DFT results

transition-state theory on rev-vdW-DF2//r2SCAN+rVV10 gives the reaction Hf(NMe2)4 → C8H23HfN4* + H* (by C-H scission; Hf(NMe2)4 = tetrakis(dimethylamido)hafnium) at a full inhibitor layer of 3-hexyne (bound by hexyne → C6H9* + ½ H2; 3.4 per nm²) on bare Co(0001) (1.47 nm² cell, gas at 10 Pa) (remark: not checked against measurements; a higher saddle may lie on the way; with estimated vibrations) an Arrhenius Ea of the reaction from the adsorbed state at 250 °C of 2.24 eV, a decadic logarithm of the rate coefficient in s⁻¹ for reaction out of the adsorbed state at 250 °C of -11.7 and a log10 of the reactive sticking probability at 250 °C of -25.6.

transition-state theory on r2SCAN+rVV10 gives the reaction HfCl4 → HfCl3* + Cl* at a full inhibitor layer of pentanenitrile (bound by BuCN → C5H8N* + ½ H2; 2.5 per nm²), less one molecule per cell, on Ru (0001), bare (supercell area 1.57 nm², p_gas = 10 Pa) (remark: not checked against measurements; other bonds change too; with estimated vibrations) an Arrhenius Ea of the reaction from the adsorbed state at 250 °C of 0.20 eV, a log10 of the pre-exponential factor for the reaction from the adsorbed state in s⁻¹ at 250 °C of 13.1, a decadic logarithm of the rate coefficient in s⁻¹ for reaction out of the adsorbed state at 250 °C of 11.2, a log10 of the backward rate constant (s⁻¹) at 250 °C of 12.1 and a log10(forward TOF / s⁻¹) at 250 °C, without the back reaction of 4.1.

transition-state theory on HSE06-D3(BJ)//r2SCAN+rVV10 gives the reaction O-H* + MoO2Cl2 → O-MoO2Cl* + HCl at a full inhibitor layer of butylphosphonic acid (bound by BuPO3H2 + OH* → PC4H10O3* + H2O; 4.7 per nm²), less one molecule per cell, on amorphous Ta2O5 with 4.7×10¹⁴ OH/cm² (supercell area 1.27 nm², p_gas = 10 Pa) (remark: not checked against measurements; one patch of a glass that a learned potential made; the reference layer relaxed to a lower form; the slab has a lower form; with estimated vibrations) an Arrhenius Ea of the reaction from the adsorbed state at 400 °C of 1.96 eV, a decadic logarithm of the rate coefficient in s⁻¹ for reaction out of the adsorbed state at 400 °C of -1.4, a log10 of the backward rate constant (s⁻¹) at 400 °C of 6.8 and a log10 of the reactive sticking probability at 400 °C of -9.7.

transition-state theory on optB88-vdW//r2SCAN+rVV10 predicts that the reaction N-H* + Hf(NMe2)4 → N-Hf(NMe2)3* + HNMe2 (Hf(NMe2)4 = tetrakis(dimethylamido)hafnium) at a full inhibitor layer of methanesulfonic acid (bound by MeSO3H + NH2* → CH3SO3* + NH3; 3.4 per nm²) on NH2/NH-terminated amorphous Si3N4 (4.3 NH2/nm², 4.3 NH/nm²) (supercell area 1.16 nm², p_gas = 10 Pa) (remark: not checked against measurements; its edge-sharing tetrahedra may be unusually reactive; one patch of a glass that a learned potential made; the slab has a lower form; with estimated vibrations) has an Arrhenius Ea of the reaction from the adsorbed state at 250 °C of 2.25 eV, a decadic logarithm of the rate coefficient in s⁻¹ for reaction out of the adsorbed state at 250 °C of -8.6 and a log10 of the reactive sticking probability at 250 °C of -23.8.

transition-state theory on optB88-vdW//r2SCAN+rVV10 predicts that the reaction C11H19O2* + H2O → Hthd + OH* at a full inhibitor layer of 2,2,6,6-tetramethyl-3,5-heptanedione (enol) (bound by Hthd → C11H19O2* + ½ H2; 1.3 per nm²) on bare Cu(111) (1.48 nm² cell, gas at 10 Pa) (remark: r2SCAN+rVV10 missed its lab check on layers' densities and losses; includes a rearrangement of the surface) has an Arrhenius Ea of the reaction from the adsorbed state at 250 °C of 0.30 eV and a decadic logarithm of the rate coefficient in s⁻¹ for reaction out of the adsorbed state at 250 °C of 9.4.

transition-state theory on r2SCAN+rVV10 predicts that the reaction O-H* + HfCl4 → O-HfCl3* + HCl at a full inhibitor layer of 2,2,6,6-tetramethyl-3,5-heptanedione (enol) (bound by Hthd + OH* → C11H19O2* + H2O; 1.7 per nm²), less one molecule per cell, on amorphous HfO2 with 6.7 OH per nm² (1.19 nm² cell, gas at 10 Pa) (remark: not checked against measurements; an unconfirmed saddle; one patch of a glass that a learned potential made; with estimated vibrations) has an Arrhenius Ea of the reaction from the adsorbed state at 250 °C of 0.77 eV, a log10 of the pre-exponential factor for the reaction from the adsorbed state in s⁻¹ at 250 °C of 13.1, a decadic logarithm of the rate coefficient in s⁻¹ for reaction out of the adsorbed state at 250 °C of 5.7 and a log10 of the reactive sticking probability at 250 °C of 0.0.

transition-state theory on ωB97M-V//r2SCAN+rVV10 gives the reaction O-H* + Si2H6 → O-SiH2(SiH3)* + H2 on a-Si2N2O with mixed termination (1.7 NH2 + 3.4 OH + 3.4 NH per nm²) (supercell area 1.18 nm², p_gas = 10 Pa) (remark: r2SCAN+rVV10 missed its lab check on sticking probabilities; its edge-sharing tetrahedra may be unusually reactive; one patch of a glass that a learned potential made; the slab has a lower form) an Arrhenius Ea of the reaction from the adsorbed state at 250 °C of 1.49 eV, a decadic logarithm of the rate coefficient in s⁻¹ for reaction out of the adsorbed state at 250 °C of -2.3, a log10 of the backward rate constant (s⁻¹) at 250 °C of -7.2 and a log10 of the reactive sticking probability at 250 °C of -13.8.

transition-state theory on r2SCAN+rVV10 predicts that the reaction C3H9Si* + H2O → C3H10OSi + H* at a full inhibitor layer of (dimethylamino)trimethylsilane (bound by SiMe3(NMe2) → SiC3H9* + C2H6N*; 1.3 per nm²) on clean C54-TiSi2(001) surface (supercell area 1.57 nm², p_gas = 10 Pa) (remark: this method missed its lab check on layers' densities and losses; a higher saddle may lie on the way; the slab has a lower form) has an Arrhenius Ea of the reaction from the adsorbed state at 250 °C of 0.40 eV, a log10 of the pre-exponential factor for the reaction from the adsorbed state in s⁻¹ at 250 °C of 11.9, a decadic logarithm of the rate coefficient in s⁻¹ for reaction out of the adsorbed state at 250 °C of 8.0 and a log10 of the reactive sticking probability at 250 °C of -2.0.

transition-state theory on optB88-vdW//r2SCAN+rVV10 predicts that the reaction Ta(NMe2)5 → Ta(NMe2)4* + NMe2* (Ta(NMe2)5 = pentakis(dimethylamido)tantalum) at a full inhibitor layer of acetylacetone (enol) (bound by Hacac → C5H7O2* + ½ H2; 2.7 per nm²), less one molecule per cell, on W (110), bare (supercell area 1.48 nm², p_gas = 10 Pa) (remark: not checked against measurements; with estimated vibrations) has an Arrhenius Ea of the reaction from the adsorbed state at 250 °C of 1.35 eV, a decadic logarithm of the rate coefficient in s⁻¹ for reaction out of the adsorbed state at 250 °C of -3.4 and a log10(forward TOF / s⁻¹) at 250 °C, without the back reaction of -8.6.

transition-state theory on HSE06-D3(BJ)//r2SCAN+rVV10 predicts that the reaction [C4H7O2]* + Mo(CO)6 → [C4H7O2]Mo(CO)5* + CO at a full inhibitor layer of butanoic acid (bound by nPrCOOH + OH* → C4H7O2* + H2O; 3.4 per nm²) on amorphous SiO2 with 4.1 OH per nm² (1.45 nm² cell, gas at 10 Pa) (remark: not checked against measurements; an unconfirmed saddle; one patch of a glass that a learned potential made; the slab has a lower form; with estimated vibrations) has an Arrhenius Ea of the reaction from the adsorbed state at 250 °C of 1.02 eV, a decadic logarithm of the rate coefficient in s⁻¹ for reaction out of the adsorbed state at 250 °C of 2.9, a log10 of the backward rate constant (s⁻¹) at 250 °C of 10.5 and a log10 of the reactive sticking probability at 250 °C of -9.0.

transition-state theory on optB88-vdW//r2SCAN+rVV10 gives the reaction O-H* + HfCl4 → O-HfCl3* + HCl at a full inhibitor layer of pyridine (bound by pyridine + H* → C5H6N*; 1.4 per nm²) on amorphous TiO2 with 4.1 OH per nm² (1.46 nm² cell, gas at 10 Pa) (remark: not checked against measurements; from a constrained structure, not a true saddle; includes a rearrangement of the surface; one patch of a glass that a learned potential made; the reference layer relaxed to a lower form; with estimated vibrations) an Arrhenius Ea of the reaction from the adsorbed state at 250 °C of 0.42 eV, a decadic logarithm of the rate coefficient in s⁻¹ for reaction out of the adsorbed state at 250 °C of 9.0 and a log10 of the reactive sticking probability at 250 °C of 0.0.

transition-state theory on r2SCAN+rVV10 gives the reaction [C2H3O2]* + Mo(PhEt)2 → [C2H3O2]Mo(PhEt)* + PhEt (Mo(PhEt)2 = bis(ethylbenzene)molybdenum) at a full inhibitor layer of acetic acid (bound by AcOH + OH* → C2H3O2* + H2O; 5.4 per nm²) on amorphous Al2O3 with 7.2×10¹⁴ OH/cm² (supercell area 1.11 nm², p_gas = 10 Pa) (remark: not checked against measurements; an unconfirmed saddle; one patch of a glass that a learned potential made; the reference layer relaxed to a lower form; the slab has a lower form; with estimated vibrations) an Arrhenius Ea of the reaction from the adsorbed state at 250 °C of 1.41 eV, a log10 of the pre-exponential factor for the reaction from the adsorbed state in s⁻¹ at 250 °C of 13.0, a decadic logarithm of the rate coefficient in s⁻¹ for reaction out of the adsorbed state at 250 °C of -0.5 and a log10 of the reactive sticking probability at 250 °C of -12.5.